Relaxed structures from a DFT study of N2H4 adsorbed on Rh(211) precovered with 1.7 (EtCp) per nm²

They can include metastable forms and reference structures, such as a clean host or a free molecule. Learned potentials proposed many of the starting structures, and made any amorphous part.

A slab (C21H31N2Rh120), relaxed in rev-vdW-DF2 with the first 60 atoms held:
174
Lattice="13.4753 0 0 -2.6951 13.2031 0 0 0 25" pbc="T T F"
Rh 6.738 0 6
Rh -0.27 1.32 6
Rh 6.199 2.641 6
Rh -0.808 3.961 6
Rh 5.66 5.281 6
Rh -1.347 6.601 6
Rh 5.121 7.922 6
Rh -1.887 9.242 6
Rh 4.582 10.562 6
Rh -2.426 11.883 6
Rh 2.156 0.44 6.778
Rh 8.624 1.76 6.778
Rh 1.617 3.081 6.778
Rh 8.085 4.401 6.778
Rh 1.078 5.721 6.778
Rh 7.546 7.042 6.778
Rh 0.539 8.362 6.778
Rh 7.007 9.682 6.778
Rh 0 11.002 6.778
Rh 6.468 12.323 6.778
Rh 11.05 0.88 7.556
Rh 4.043 2.2 7.556
Rh 10.511 3.521 7.556
Rh 3.504 4.841 7.556
Rh 9.972 6.161 7.556
Rh 2.965 7.482 7.556
Rh 9.433 8.802 7.556
Rh 2.426 10.122 7.556
Rh 8.894 11.443 7.556
Rh 1.887 12.763 7.556
Rh 0 0 8.334
Rh 6.468 1.32 8.334
Rh -0.539 2.641 8.334
Rh 5.929 3.961 8.334
Rh -1.078 5.281 8.334
Rh 5.39 6.601 8.334
Rh -1.617 7.922 8.334
Rh 4.851 9.242 8.334
Rh -2.156 10.562 8.334
Rh 4.312 11.883 8.334
Rh 8.894 0.44 9.112
Rh 1.887 1.76 9.112
Rh 8.355 3.081 9.112
Rh 1.347 4.401 9.112
Rh 7.816 5.721 9.112
Rh 0.808 7.042 9.112
Rh 7.277 8.362 9.112
Rh 0.27 9.682 9.112
Rh 6.738 11.002 9.112
Rh -0.269 12.323 9.112
Rh 4.312 0.88 9.89
Rh 10.78 2.2 9.89
Rh 3.773 3.521 9.89
Rh 10.241 4.841 9.89
Rh 3.234 6.161 9.89
Rh 9.702 7.482 9.89
Rh 2.695 8.802 9.89
Rh 9.163 10.122 9.89
Rh 2.156 11.443 9.89
Rh 8.624 12.763 9.89
Rh 5.106 7.911 10.646
Rh 4.566 10.558 10.648
Rh 6.716 0.007 10.66
Rh 13.191 1.319 10.66
Rh 6.187 2.639 10.663
Rh 12.658 3.956 10.659
Rh 5.645 5.276 10.67
Rh 12.109 6.598 10.659
Rh 11.571 9.239 10.659
Rh 11.031 11.884 10.661
Rh 2.131 0.447 11.421
Rh 8.608 1.78 11.424
Rh 1.604 3.066 11.419
Rh 8.072 4.391 11.426
Rh 1.058 5.709 11.4
Rh 7.523 7.039 11.429
Rh 0.521 8.361 11.388
Rh 6.985 9.661 11.422
Rh -0.021 11.009 11.396
Rh 6.437 12.319 11.402
Rh 11.047 0.892 12.196
Rh 4.045 2.195 12.196
Rh 10.514 3.525 12.184
Rh 3.513 4.823 12.203
Rh 9.973 6.17 12.21
Rh 2.96 7.481 12.191
Rh 9.432 8.797 12.184
Rh 2.422 10.131 12.178
Rh 8.9 11.431 12.191
Rh 1.881 12.768 12.225
Rh 13.469 0.006 13.036
Rh 6.464 1.327 13.026
Rh 12.931 2.651 13.037
Rh 5.925 3.95 13.028
Rh -1.08 5.29 13.023
Rh 5.389 6.601 13.037
Rh -1.609 7.928 13.043
Rh 4.843 9.233 12.994
Rh -2.151 10.555 13.034
Rh 4.298 11.887 13.012
Rh 8.867 0.402 13.672
Rh 1.318 4.433 13.681
Rh 7.79 5.716 13.672
Rh 0.796 7.06 13.694
Rh 0.245 9.67 13.696
Rh 6.696 11.016 13.685
Rh -0.294 12.288 13.68
Rh 1.824 1.76 13.82
Rh 8.306 3.061 13.891
Rh 7.205 8.368 13.862
Rh 10.253 4.826 14.438
Rh 3.175 6.175 14.413
Rh 2.13 11.438 14.446
Rh 8.574 12.752 14.399
Rh 4.234 0.852 14.484
Rh 10.735 2.153 14.485
Rh 3.704 3.524 14.485
Rh 9.637 7.477 14.461
Rh 2.684 8.762 14.464
Rh 9.096 10.129 14.452
H 4.606 9.971 15.574
C 1.932 1.819 15.972
C 8.26 2.337 15.972
C 8.256 3.769 16.017
C 7.408 8.483 16.02
H 7.373 1.708 16.076
H -0.452 4.169 16.08
H 7.362 4.381 16.142
N 3.74 9.721 16.097
H 0.887 1.631 16.244
C 2.974 0.807 16.255
C 9.625 1.884 16.311
C 2.564 3.126 16.274
H 4.935 5.627 16.272
C 8.458 7.472 16.273
C 8.057 9.792 16.298
H 9.873 12.418 16.325
C 9.613 4.24 16.353
H 6.385 8.283 16.363
N 3.029 10.967 16.355
C 9.701 8.141 16.538
H 0.034 12.98 16.522
C 4.199 1.48 16.578
C 3.948 2.931 16.617
C 10.446 3.043 16.552
H 1.978 3.999 16.565
H 8.208 6.46 16.587
C 9.458 9.592 16.567
H 7.489 10.675 16.6
H 9.823 0.898 16.741
H 3.663 11.689 16.726
H -2.078 10.453 16.753
H 9.764 5.121 16.987
H 10.579 7.692 17.009
H 3.986 9.229 16.968
H 2.286 10.771 17.033
H 5.046 1.036 17.109
C -0.832 4.214 17.115
H 12.141 5.187 17.23
H 12.22 2.089 17.266
H 5.856 3.536 17.343
C 4.638 5.326 17.295
C 10.419 10.524 17.262
C 9.988 11.985 17.344
C 11.693 3.05 17.394
H 3.594 5.643 17.449
C 4.801 3.82 17.485
H 0.022 4.193 17.81
H 9.031 12.102 17.876
H 10.743 12.59 17.868
H 5.266 5.879 18.012
H 10.581 10.136 18.288
H 11.376 3.089 18.457
H 4.568 3.564 18.539

A slab (C21H31N2Rh120), relaxed in rev-vdW-DF2 with the first 60 atoms held:
174
Lattice="13.4753 0 0 -2.6951 13.2031 0 0 0 25" pbc="T T F"
Rh 6.738 0 6
Rh -0.27 1.32 6
Rh 6.199 2.641 6
Rh -0.808 3.961 6
Rh 5.66 5.281 6
Rh -1.347 6.601 6
Rh 5.121 7.922 6
Rh -1.887 9.242 6
Rh 4.582 10.562 6
Rh -2.426 11.883 6
Rh 2.156 0.44 6.778
Rh 8.624 1.76 6.778
Rh 1.617 3.081 6.778
Rh 8.085 4.401 6.778
Rh 1.078 5.721 6.778
Rh 7.546 7.042 6.778
Rh 0.539 8.362 6.778
Rh 7.007 9.682 6.778
Rh 0 11.002 6.778
Rh 6.468 12.323 6.778
Rh 11.05 0.88 7.556
Rh 4.043 2.2 7.556
Rh 10.511 3.521 7.556
Rh 3.504 4.841 7.556
Rh 9.972 6.161 7.556
Rh 2.965 7.482 7.556
Rh 9.433 8.802 7.556
Rh 2.426 10.122 7.556
Rh 8.894 11.443 7.556
Rh 1.887 12.763 7.556
Rh 0 0 8.334
Rh 6.468 1.32 8.334
Rh -0.539 2.641 8.334
Rh 5.929 3.961 8.334
Rh -1.078 5.281 8.334
Rh 5.39 6.601 8.334
Rh -1.617 7.922 8.334
Rh 4.851 9.242 8.334
Rh -2.156 10.562 8.334
Rh 4.312 11.883 8.334
Rh 8.894 0.44 9.112
Rh 1.887 1.76 9.112
Rh 8.355 3.081 9.112
Rh 1.347 4.401 9.112
Rh 7.816 5.721 9.112
Rh 0.808 7.042 9.112
Rh 7.277 8.362 9.112
Rh 0.27 9.682 9.112
Rh 6.738 11.002 9.112
Rh -0.269 12.323 9.112
Rh 4.312 0.88 9.89
Rh 10.78 2.2 9.89
Rh 3.773 3.521 9.89
Rh 10.241 4.841 9.89
Rh 3.234 6.161 9.89
Rh 9.702 7.482 9.89
Rh 2.695 8.802 9.89
Rh 9.163 10.122 9.89
Rh 2.156 11.443 9.89
Rh 8.624 12.763 9.89
Rh 5.105 7.915 10.648
Rh 6.726 0 10.662
Rh 13.197 1.315 10.66
Rh 6.183 2.637 10.67
Rh 12.648 3.957 10.659
Rh 5.644 5.273 10.652
Rh 12.11 6.599 10.659
Rh 11.57 9.243 10.662
Rh 4.56 10.572 10.655
Rh 11.035 11.881 10.66
Rh 2.144 0.424 11.419
Rh 8.611 1.751 11.426
Rh 1.597 3.068 11.399
Rh 8.062 4.399 11.428
Rh 1.059 5.718 11.389
Rh 7.524 7.022 11.421
Rh 0.519 8.366 11.396
Rh 6.975 9.679 11.402
Rh -0.025 11.008 11.422
Rh 6.452 12.343 11.423
Rh 11.053 0.886 12.184
Rh 4.051 2.186 12.204
Rh 10.51 3.53 12.21
Rh 3.494 4.845 12.202
Rh 9.971 6.158 12.185
Rh 2.961 7.489 12.178
Rh 9.439 8.792 12.191
Rh 2.422 10.13 12.218
Rh 8.891 11.456 12.196
Rh 1.888 12.76 12.196
Rh 13.47 0.008 13.037
Rh 6.463 1.311 13.028
Rh 12.933 2.649 13.024
Rh 5.926 3.963 13.037
Rh -1.074 5.288 13.042
Rh 5.383 6.598 13.017
Rh -1.61 7.916 13.036
Rh 4.836 9.248 12.992
Rh 11.314 10.567 13.035
Rh 4.308 11.892 13.025
Rh 1.855 1.788 13.68
Rh 8.328 3.076 13.671
Rh 1.319 4.407 13.693
Rh 0.786 7.026 13.697
Rh 7.235 8.379 13.684
Rh 0.26 9.642 13.681
Rh 6.712 10.967 13.672
Rh -0.33 12.319 13.82
Rh 8.845 0.421 13.89
Rh 7.745 5.731 13.852
Rh 10.79 2.188 14.438
Rh 3.707 3.532 14.412
Rh 3.223 6.117 14.449
Rh 9.113 10.113 14.399
Rh 4.24 0.883 14.486
Rh 10.172 4.838 14.464
Rh 9.635 7.491 14.452
Rh 2.675 8.8 14.457
Rh 2.083 11.416 14.484
Rh 8.579 12.718 14.485
H 4.882 8.43 15.628
C 8.789 1.129 16.015
C 7.932 5.851 16.009
C -0.226 12.368 15.97
C 6.102 12.899 15.972
H 0.078 1.549 16.081
H 7.893 1.738 16.137
N 3.977 8.316 16.131
H 5.218 12.268 16.076
H -1.271 12.173 16.241
C 3.091 0.477 16.272
H 5.383 3.014 16.298
C 8.977 4.838 16.27
H 6.901 5.658 16.334
C 8.581 7.158 16.291
H 10.4 9.781 16.329
C 0.822 11.363 16.255
C 7.469 12.451 16.311
C 10.144 1.605 16.352
N 3.798 6.89 16.379
C 10.22 5.504 16.541
H 0.588 10.332 16.523
C 4.475 0.291 16.617
C 10.981 0.41 16.552
H 2.499 1.346 16.559
H 8.724 3.826 16.581
C 9.981 6.955 16.57
H 8.014 8.042 16.588
C 2.043 12.046 16.577
H 7.67 11.467 16.743
H 4.637 6.471 16.805
H -1.555 7.814 16.767
H 10.291 2.487 16.985
H 11.094 5.052 17.019
H 2.997 6.776 17.008
H 3.996 8.861 17.005
C -0.301 1.591 17.116
H 2.893 11.606 17.104
H 12.667 2.561 17.233
H 6.379 0.933 17.326
C 5.114 2.691 17.323
C 10.938 7.886 17.27
C 10.508 9.347 17.349
H 10.064 12.667 17.265
C 12.229 0.423 17.394
C 5.319 1.187 17.487
H 4.065 2.978 17.502
H 0.552 1.572 17.811
H 9.548 9.465 17.875
H 11.261 9.952 17.878
H 5.742 3.251 18.034
H 11.093 7.498 18.297
H 11.911 0.458 18.457
H 5.107 0.91 18.541

A slab (C21H31N2Rh120), relaxed in rev-vdW-DF2 with the first 60 atoms held:
174
Lattice="13.4753 0 0 -2.6951 13.2031 0 0 0 25" pbc="T T F"
Rh 6.738 0 6
Rh -0.27 1.32 6
Rh 6.199 2.641 6
Rh -0.808 3.961 6
Rh 5.66 5.281 6
Rh -1.347 6.601 6
Rh 5.121 7.922 6
Rh -1.887 9.242 6
Rh 4.582 10.562 6
Rh -2.426 11.883 6
Rh 2.156 0.44 6.778
Rh 8.624 1.76 6.778
Rh 1.617 3.081 6.778
Rh 8.085 4.401 6.778
Rh 1.078 5.721 6.778
Rh 7.546 7.042 6.778
Rh 0.539 8.362 6.778
Rh 7.007 9.682 6.778
Rh 0 11.002 6.778
Rh 6.468 12.323 6.778
Rh 11.05 0.88 7.556
Rh 4.043 2.2 7.556
Rh 10.511 3.521 7.556
Rh 3.504 4.841 7.556
Rh 9.972 6.161 7.556
Rh 2.965 7.482 7.556
Rh 9.433 8.802 7.556
Rh 2.426 10.122 7.556
Rh 8.894 11.443 7.556
Rh 1.887 12.763 7.556
Rh 0 0 8.334
Rh 6.468 1.32 8.334
Rh -0.539 2.641 8.334
Rh 5.929 3.961 8.334
Rh -1.078 5.281 8.334
Rh 5.39 6.601 8.334
Rh -1.617 7.922 8.334
Rh 4.851 9.242 8.334
Rh -2.156 10.562 8.334
Rh 4.312 11.883 8.334
Rh 8.894 0.44 9.112
Rh 1.887 1.76 9.112
Rh 8.355 3.081 9.112
Rh 1.347 4.401 9.112
Rh 7.816 5.721 9.112
Rh 0.808 7.042 9.112
Rh 7.277 8.362 9.112
Rh 0.27 9.682 9.112
Rh 6.738 11.002 9.112
Rh -0.269 12.323 9.112
Rh 4.312 0.88 9.89
Rh 10.78 2.2 9.89
Rh 3.773 3.521 9.89
Rh 10.241 4.841 9.89
Rh 3.234 6.161 9.89
Rh 9.702 7.482 9.89
Rh 2.695 8.802 9.89
Rh 9.163 10.122 9.89
Rh 2.156 11.443 9.89
Rh 8.624 12.763 9.89
Rh 6.186 2.639 10.65
Rh 5.649 5.279 10.65
Rh 13.188 1.316 10.656
Rh 12.65 3.958 10.657
Rh 12.109 6.602 10.66
Rh 5.104 7.924 10.661
Rh 11.574 9.239 10.662
Rh 4.572 10.561 10.66
Rh 11.04 11.875 10.659
Rh 4.028 13.198 10.666
Rh 2.134 0.424 11.393
Rh 8.602 1.755 11.42
Rh 1.594 3.084 11.397
Rh 8.061 4.385 11.411
Rh 1.053 5.72 11.41
Rh 7.518 7.039 11.399
Rh 0.512 8.365 11.418
Rh 6.993 9.703 11.421
Rh -0.014 10.985 11.416
Rh 6.457 12.315 11.424
Rh 11.046 0.892 12.222
Rh 4.043 2.186 12.173
Rh 10.508 3.52 12.194
Rh 3.478 4.847 12.183
Rh 9.972 6.153 12.196
Rh 2.958 7.503 12.197
Rh 9.431 8.817 12.201
Rh 2.429 10.121 12.192
Rh 8.897 11.449 12.187
Rh 1.894 12.74 12.201
Rh 0 0.005 13.027
Rh 6.461 1.319 13.028
Rh 12.921 2.631 13.003
Rh 5.912 3.962 13.025
Rh 12.38 5.279 13.012
Rh 5.368 6.602 13.027
Rh -1.617 7.926 13.037
Rh 4.846 9.249 13.023
Rh -2.158 10.572 13.037
Rh 4.308 11.873 13.027
Rh 8.865 0.434 13.669
Rh 1.879 1.759 13.68
Rh 7.77 5.742 13.67
Rh 0.796 7.005 13.679
Rh 7.248 8.331 13.668
Rh -0.294 12.351 13.683
Rh 8.283 3.08 13.793
Rh 1.315 4.37 13.791
Rh 0.215 9.672 13.819
Rh 6.691 10.985 13.886
Rh 4.267 0.909 14.415
Rh 3.744 3.51 14.41
Rh 3.204 6.125 14.411
Rh 9.655 7.477 14.403
Rh 8.634 12.756 14.442
Rh 10.697 2.208 14.499
Rh 10.151 4.853 14.481
Rh 2.63 8.764 14.485
Rh 9.119 10.08 14.483
Rh 2.086 11.439 14.48
H -0.468 4.358 15.637
N 0.528 4.111 15.748
H 0.016 2.196 15.794
C 8.318 3.156 15.934
C 0.318 9.714 15.968
C 6.65 10.262 15.972
C 6.623 11.693 16.012
H 5.778 9.616 16.081
H -2.138 12.262 16.103
H 5.719 12.291 16.131
C 9.402 2.201 16.25
H 7.278 2.928 16.193
C 8.879 4.493 16.221
H -0.723 9.505 16.241
H 5.828 0.413 16.263
H 1.548 2.485 16.288
C 1.383 8.729 16.262
C 8.023 9.833 16.314
C 0.919 11.037 16.262
N 0.576 2.818 16.408
H 0.957 4.794 16.382
H 10.682 7.202 16.42
C 7.97 12.188 16.355
H 8.239 5.346 16.457
H 0.313 11.9 16.539
H 9.189 1.181 16.563
C 10.586 2.935 16.596
C 10.258 4.375 16.618
H 1.163 7.701 16.555
C 2.592 9.432 16.579
C 2.306 10.875 16.612
C 8.823 11.008 16.553
H 8.23 8.856 16.757
H 8.104 13.075 16.983
H 3.453 8.999 17.095
C -2.494 12.242 17.148
H 11.438 2.535 17.152
H 10.639 10.1 17.22
C 5.576 0.091 17.295
H 12.087 5.286 17.295
H 4.196 11.571 17.307
H 10.451 13.189 17.336
C 10.547 6.791 17.449
C 10.077 11.034 17.387
H 4.523 0.355 17.485
C 11.006 5.338 17.509
C 3.13 11.799 17.47
H 9.487 6.896 17.725
H -1.624 12.212 17.822
H 6.195 0.68 17.989
H 11.138 7.423 18.129
H 10.901 4.97 18.55
H 9.767 11.02 18.452
H 2.931 11.524 18.526

A slab (C21H31N2Rh120), relaxed in rev-vdW-DF2 with the first 60 atoms held:
174
Lattice="13.4753 0 0 -2.6951 13.2031 0 0 0 25" pbc="T T F"
Rh 6.738 0 6
Rh -0.27 1.32 6
Rh 6.199 2.641 6
Rh -0.808 3.961 6
Rh 5.66 5.281 6
Rh -1.347 6.601 6
Rh 5.121 7.922 6
Rh -1.887 9.242 6
Rh 4.582 10.562 6
Rh -2.426 11.883 6
Rh 2.156 0.44 6.778
Rh 8.624 1.76 6.778
Rh 1.617 3.081 6.778
Rh 8.085 4.401 6.778
Rh 1.078 5.721 6.778
Rh 7.546 7.042 6.778
Rh 0.539 8.362 6.778
Rh 7.007 9.682 6.778
Rh 0 11.002 6.778
Rh 6.468 12.323 6.778
Rh 11.05 0.88 7.556
Rh 4.043 2.2 7.556
Rh 10.511 3.521 7.556
Rh 3.504 4.841 7.556
Rh 9.972 6.161 7.556
Rh 2.965 7.482 7.556
Rh 9.433 8.802 7.556
Rh 2.426 10.122 7.556
Rh 8.894 11.443 7.556
Rh 1.887 12.763 7.556
Rh 0 0 8.334
Rh 6.468 1.32 8.334
Rh -0.539 2.641 8.334
Rh 5.929 3.961 8.334
Rh -1.078 5.281 8.334
Rh 5.39 6.601 8.334
Rh -1.617 7.922 8.334
Rh 4.851 9.242 8.334
Rh -2.156 10.562 8.334
Rh 4.312 11.883 8.334
Rh 8.894 0.44 9.112
Rh 1.887 1.76 9.112
Rh 8.355 3.081 9.112
Rh 1.347 4.401 9.112
Rh 7.816 5.721 9.112
Rh 0.808 7.042 9.112
Rh 7.277 8.362 9.112
Rh 0.27 9.682 9.112
Rh 6.738 11.002 9.112
Rh -0.269 12.323 9.112
Rh 4.312 0.88 9.89
Rh 10.78 2.2 9.89
Rh 3.773 3.521 9.89
Rh 10.241 4.841 9.89
Rh 3.234 6.161 9.89
Rh 9.702 7.482 9.89
Rh 2.695 8.802 9.89
Rh 9.163 10.122 9.89
Rh 2.156 11.443 9.89
Rh 8.624 12.763 9.89
Rh 6.184 2.63 10.646
Rh 5.644 5.277 10.648
Rh 13.187 1.317 10.659
Rh 12.649 3.958 10.659
Rh 12.109 6.603 10.661
Rh 5.099 7.929 10.66
Rh 11.574 9.241 10.66
Rh 4.57 10.561 10.663
Rh 11.041 11.878 10.659
Rh 4.028 13.198 10.67
Rh 2.135 0.428 11.4
Rh 8.601 1.757 11.429
Rh 1.598 3.079 11.388
Rh 8.063 4.38 11.422
Rh 1.057 5.728 11.396
Rh 7.515 7.038 11.402
Rh 0.514 8.368 11.421
Rh 6.991 9.702 11.424
Rh -0.013 10.988 11.419
Rh 6.455 12.313 11.425
Rh 11.051 0.888 12.21
Rh 4.037 2.2 12.192
Rh 10.51 3.516 12.184
Rh 3.5 4.85 12.178
Rh 9.977 6.15 12.191
Rh 2.959 7.487 12.225
Rh 9.43 8.814 12.196
Rh 2.427 10.117 12.197
Rh 8.897 11.447 12.184
Rh 1.895 12.745 12.203
Rh -0.003 0.009 13.023
Rh 6.467 1.32 13.036
Rh -0.531 2.647 13.043
Rh 5.921 3.952 12.995
Rh -1.074 5.274 13.034
Rh 5.375 6.605 13.012
Rh 11.852 7.927 13.036
Rh 4.847 9.249 13.026
Rh 11.313 10.573 13.037
Rh 4.308 11.872 13.028
Rh 8.868 0.435 13.671
Rh 1.873 1.779 13.694
Rh 1.323 4.389 13.696
Rh 7.774 5.735 13.685
Rh 0.783 7.007 13.68
Rh 7.25 8.324 13.672
Rh -0.299 12.355 13.681
Rh 0.207 9.681 13.82
Rh 8.283 3.087 13.861
Rh 6.689 10.983 13.89
Rh 4.253 0.894 14.413
Rh 3.207 6.157 14.445
Rh 9.652 7.471 14.399
Rh 8.636 12.748 14.437
Rh 10.715 2.196 14.461
Rh 3.762 3.48 14.463
Rh 10.174 4.848 14.452
Rh 2.617 8.774 14.484
Rh 9.117 10.075 14.485
Rh 2.086 11.446 14.485
H 5.673 4.696 15.587
C 8.484 3.202 16.019
C 0.313 9.736 15.97
C 6.64 10.259 15.971
C 6.637 11.691 16.016
N 4.806 4.44 16.105
H 5.754 9.631 16.075
H -2.073 12.095 16.082
H 5.743 12.304 16.139
H -0.732 9.544 16.242
H 5.954 0.367 16.288
C 9.534 2.191 16.273
C 9.132 4.511 16.297
H 10.948 7.138 16.326
C 1.359 8.728 16.255
C 8.006 9.806 16.31
C 0.94 11.046 16.272
H 7.46 3.002 16.361
N 4.086 5.68 16.363
C 7.993 12.162 16.353
C 10.777 2.86 16.538
H 1.117 7.698 16.524
H 9.284 1.18 16.587
C 10.534 4.311 16.567
H 8.565 5.394 16.599
C 2.581 9.407 16.578
C 2.323 10.856 16.617
C 8.826 10.965 16.552
H 0.35 11.916 16.56
H 8.203 8.821 16.74
H -1.002 5.173 16.753
H 4.71 6.401 16.751
H 11.654 2.411 17.01
H 5.05 3.945 16.974
H 3.334 5.473 17.029
H 8.144 13.044 16.986
H 3.43 8.967 17.109
C -2.453 12.138 17.117
H 10.519 13.11 17.235
C 5.674 0.052 17.312
C 11.494 5.244 17.262
C 11.063 6.704 17.345
H 10.601 10.012 17.265
H 4.229 11.486 17.33
C 10.073 10.973 17.394
H 4.627 0.349 17.482
C 3.171 11.75 17.486
H -1.599 12.116 17.812
H 10.105 6.82 17.876
H 11.817 7.31 17.87
H 6.303 0.61 18.026
H 11.657 4.855 18.287
H 9.756 11.009 18.457
H 2.952 11.48 18.54
